First-principles data

At the transition-state theory on rev-vdW-DF2//r2SCAN+rVV10 level, the reaction MoO2Cl2 → MoO2Cl* + Cl* at a full inhibitor layer of bis(dimethylamino)dimethylsilane (bound by SiMe2(NMe2)2 → SiC4H12N* + C2H6N*; 1.1 per nm²) on TiN (100), bare (1.78 nm² cell, gas at 10 Pa) (remark: not checked against measurements; from a constrained structure, not a true saddle; the product can fall back, so it assumes a further step that takes 1 s; with estimated vibrations) shows a log10 of the net rate per site in s⁻¹ at 250 °C, ignoring competing reactions of 0.2, a log10 of the net rate per site in s⁻¹ at 400 °C, ignoring competing reactions of 0.4 and a log10 of the net rate per site in s⁻¹ at 550 °C, ignoring competing reactions of 0.5.

At the PBEsol + Boltzmann transport with a constant relaxation time level, SrPt5 (P6/mmm, No. 191) (r2SCAN structure) (remark: the same calculation in r2SCAN missed its lab check on Hall coefficients for a constant mean free path; the mean Hall coefficient's sign depends on the scattering that is assumed) shows an initial slope dρ_H/dB of the ordinary Hall resistivity for B ∥ a at 295 K (negative if electron-like) of 0.462 ×10⁻¹⁰ m³/C, an ordinary weak-field Hall coefficient at 295 K with the field along the c axis (negative for electron-like carriers) of 2.32 ×10⁻¹⁰ m³/C and an ordinary RH at 295 K (low-field limit, directional average, negative if electron-like) of 1.08 ×10⁻¹⁰ m³/C.

At the HSE level, interstitial O in non-crystalline In-Zn oxide of metal ratio In:Zn = 1:1 (mean over sites, Fermi level at the conduction band minimum, against ½O2) (remark: a learned potential made the glass; not checked against measurements, and a related check on crystals missed) shows a formation energy in charge state 0 of 0.83 eV and a formation energy in charge state -2 of -0.29 eV.

According to r²SCAN, Ti on an interstitial site at the Shockley partial with a 90° angle between Burgers vector and dislocation line in Si (Fd-3m, No. 227) (Burgers vector 1/6⟨112⟩, line along ⟨110⟩, glide plane (111), core structure: glide set, with the double-period reconstruction, one defect per 15.4 Å of line) (remark: not checked against measurements) has an ε(+1/0) − E_VBM in the bulk of 0.69 eV.

At the r2SCAN+rVV10 level, one Sn atom on free-standing pristine monolayer 1T-TiS2 (remark: not checked against measurements) shows an energy barrier for passing through the monolayer from the landing site of 4.47 eV.

According to ωB97M-V//PBE0-D3(BJ), the gas-phase reaction Cu(NEtMe) → CuH + MeN=CHMe (remark: not checked against measurements) has a 298 K reaction enthalpy of 42.5 kJ mol⁻¹, a ΔGr at 298 K and 1 bar of 1 kJ mol⁻¹, a ΔGr at 500 K and 1 bar of -28 kJ mol⁻¹ and a ΔGr at 700 K and 1 bar of -57 kJ mol⁻¹.

At the HSE06 on r2SCAN geometries level, an O atom (bonded to 1 Ga and 3 Zn; 3.37 Å from the defect) at an O vacancy holding two H (charge +2; as one H on metal and a hydroxyl; the missing O was bonded to 1 In, 1 Ga and 2 Zn; nearest metals In at 1.8 Å, Zn at 2.0 Å, Zn at 2.2 Å, Ga at 2.4 Å and Zn at 3.6 Å) in amorphous multicomponent oxide with In, Ga and Zn cations in a mole ratio of 2:1:1 (remark: such values missed their lab check; a learned potential made the glass) shows a ¹⁷O NMR quadrupolar coupling parameter C_Q of -2.43 MHz.

According to harmonic transition-state theory on RPBE//rev-vdW-DF2, F atom transfer from adsorbed SiFI2 to the Si-terminated Mo3Si(110) surface, leaving SiI2* has a log10 kf(200 °C) in s⁻¹ of 2.8, a log10 kf(300 °C) in s⁻¹ of 4.5, a log10 kf(400 °C) in s⁻¹ of 5.7 and a log₁₀(k_−1/s⁻¹), reverse step, per site with θ = 1 for each reacting adsorbate, T = 300 °C of 7.6.

According to HSE06 (partly with r2SCAN force constants) + T-matrix and Boltzmann transport, a Mo-on-Ga substitution in wurtzite GaN (charge +1, 2 unpaired electrons, no free-carrier scattering, averaged over directions) (remark: the same calculation in r2SCAN missed its lab check on dopants that give free carriers; the defect's scattering is probably a little low; leaves out scattering by the defect's spin or reorientation; from a small supercell, whose images affect the defect strongly) has a lattice thermal conductivity at 300 K for a defect concentration of 1 × 10¹⁷ cm⁻³ of 238 W/m-K, a κph (T = 300 K, n_def = 1 × 10¹⁸ cm⁻³) of 236 W/m-K, a κL at 300 K with 1 × 10¹⁹ defects/cm³ of 217 W/m-K, a lattice heat conductivity for 1 × 10²⁰ defects per cubic centimetre at 300 K of 144 W/m-K and a 300 K lattice thermal conductivity at a defect density of 1E21 cm-3 of 59.9 W/m-K.

At the scalar-relativistic ωB97M-V level, a free pair of neutral magnesium and krypton atoms (lowest electronic state found, relative to the separate atoms) (remark: not checked against measurements) shows an interatomic potential energy U(r) at r = 1.1 Å of 62.70 eV, an interatomic potential energy U(r) at r = 1.2 Å of 44.82 eV, an interatomic potential energy U(r) at r = 1.3 Å of 31.92 eV, an interatomic potential energy U(r) at r = 1.4 Å of 22.62 eV, an interatomic potential energy U(r) at r = 1.5 Å of 16.02 eV and an interatomic potential energy U(r) at r = 1.6 Å of 11.38 eV.

At the ωB97M-V//ωB97X-D3(BJ) level, the gas-phase dissociative electron attachment e⁻ + In(MeCp)Me2 → In(MeCp)Me⁻ (rearranged) + CH3 (remark: not checked against measurements) shows a thermochemical threshold at 0 K of 0.78 eV.

According to RPBE//rev-vdW-DF2, Al(CH3)ClF(ads) → AlClF(ads) + CH3(ads) on Al3Ta(110) with Al termination has an intrinsic activation energy of the surface step, from the adsorbed reactant of 0.92 eV and a transition-state level on the energy profile, with the gas-phase reactant as zero of -0.36 eV.

At the G₀W₀@r2SCAN + r2SCAN+rVV10 relaxation energies level, the Ni interstitial in sphalerite ZnTe (remark: a lower state may be missing; spin-orbit coupling matters here, and is left out; less sure for a partly filled d or f shell; a doubtful quasiparticle; not converged with the cell's size; not checked against measurements) shows a (0/+1) charge transition level above the VBM of 1.09 eV.

At the DD-PBE0 on HSE06 geometries level, the H-H pair (H_i–H_i) in hexagonal La2O3 (charge -1, spin 1/2, about C2 symmetry, nucleus: O with 4 La at 2.30 to 2.43 Å and 2 H at 2.46 to 2.55 Å, 2.46 Å from the atom with the most spin, mean of 2 alike) (remark: this charge is never the stable one) shows an isotropic part of the ¹⁷O hyperfine tensor of -11.9 MHz, a ¹⁷O dipolar hyperfine coupling T (A∥ = a_iso + 2T) of -9.25 MHz, a quadrupolar coupling constant χ of oxygen-17 of 1.39 MHz and an atomic spin population (Voronoi partitioning) of 0.052 electrons.

At the ωB97X-D3(BJ) level, gaseous GaCpMe2 (name: (cyclopentadienyl)dimethylgallium) shows a minimum center–ligand bond length r(Ga–C) of 1.955 Å, a maximum centre-to-ligand Ga–C distance of 3.144 Å, a θ(C–Ga–C) of 125 deg, a C-Ga-Cp angle (min.) of 98 deg and a widest C-Ga-Cp bond angle of 137 deg.

According to r2SCAN+rVV10, the reaction Se-Se + HF → Se-F + H-Se of one molecule with one Se-Se bond in amorphous-phase GeSe2 (at one 2.36 Å bond picked as typical, with the attacked Se bonded to 1 Se and 1 Ge, and the leaving Se to 1 Ge and 1 Se at an angle of 98° to the bond) (remark: a learned potential made the glass; the attacked bond doesn't fully break; a higher saddle may lie on the way) has a zero-point correction to ETS, with the free gas and the empty glass as reference of -0.03 eV.

At the rev-vdW-DF2//r2SCAN+rVV10 level, the reaction O-[C3H9Si]* + HfCp(NMe2)3 → O-Hf(C5H5)(NMe2)2* + [C3H9Si]NMe2 (HfCp(NMe2)3 = (cyclopentadienyl)tris(dimethylamido)hafnium) at a full inhibitor layer of (dimethylamino)trimethylsilane (bound by SiMe3(NMe2) + H* → SiC3H9* + C2H7N; 2.5 per nm²), less one molecule per cell, on amorphous HfO2 surface with an OH density of 6.7 nm⁻² (1.19 nm² cell) (remark: not checked against measurements; from a constrained structure, not a true saddle; one patch of a glass that a learned potential made; the true top may be higher) shows an ETS − E(separated reactants) of 1.15 eV and an activation barrier from the adsorbed state of 2.11 eV.

According to rev-vdW-DF2, the surface dissociation step P2(ad) → 2 P(ad) on ruthenium(10-15) (remark: this method missed its lab check; the saddle has no imaginary mode on a rigid slab) has an intrinsic activation energy of the surface step, from the adsorbed reactant of 0.00 eV.

According to LC-ωPBE-D3(BJ)/SMD//B3LYP-D4, the acid hydrolysis reaction of Si(OH)3-OZr(OH)3 with H3O⁺ (aqueous Si–O cleavage, Zr silicate cluster model) (3 further explicit waters, etchant at 1 mol/L, associative path) (remark: this method missed its lab check; the metal has fewer neighbors than in many solids, so may react far more easily than its film; the metal may hold too few waters; forms with a further bridge, which can be much lower, were left out) has a Gibbs energy of activation at 25 °C taken as the largest increase from the reactants or any preceding minimum of 74.8 kJ mol⁻¹ and a log10 of the reaction rate per bond in 1/s from the Eyring equation at 25 °C with 1 M etchant of -0.3.

According to RPBE//rev-vdW-DF2, the reaction Al(C2H5)2(EtCp)* → Al(C2H5)2* + (EtCp)* on Al/Co-terminated CoAl(110) (remark: this method puts whole depositions too far uphill) has a reaction energy with each species adsorbed separately of -0.29 eV.

At the RPBE//r2SCAN+rVV10 level, the etch step *WOCl + *Cl → WOCl2(g) (the W is an adatom, and takes Cl from the terrace) on W(110) with a terrace Cl density of 0.9 per nm² (1.13 nm² cell) (remark: not checked against measurements; the open-shell product is less sure) shows a ΔE to the separated products of 4.42 eV, a desorption energy of the volatile product of 3.70 eV and an energy cost of releasing the gaseous product from its lowest adsorbed form found of 3.71 eV.

At the RPBE//rev-vdW-DF2 level, the reaction NiCp(NO)* + H* → Ni(NO)* + CpH* on Al/Ni-terminated NiAl(110) (remark: the saddle is only one stage's, and another may be higher; DFT didn't follow the whole path) shows an activation barrier with respect to the separately adsorbed reactants of 1.83 eV.

According to r2SCAN on HSE06 geometries, F on O's site next to interstitial H in α-Al2O3 (R-3c) (charge +1, spin 1/2, about C1 symmetry, nucleus: O with 4 Al at 1.86 to 1.99 Å and 1 H at 1.99 Å, 1.99 Å from the atom with the most spin) (remark: this charge is never the stable one; in a test radical the isotropic part was over 25% off the all-electron value) has an isotropic part of the ¹⁷O hyperfine tensor of -55.9 MHz and a ¹⁷O dipolar hyperfine coupling T (A∥ = a_iso + 2T) of -13.2 MHz.

At the r²SCAN level, one impact of a neutral 6.8 eV Xe atom on bare Pt(111) (incident at 30° from the normal, on a line that passes 1.73 Å from Pt at the top and 1.21 Å from Pt at the top, slab at 0 K, at the moment of the greatest force on the projectile) (remark: not checked against measurements; one trajectory, not a mean) shows a potential energy U, with U = 0 for the slab at rest and the projectile infinitely far away of 3.89 eV.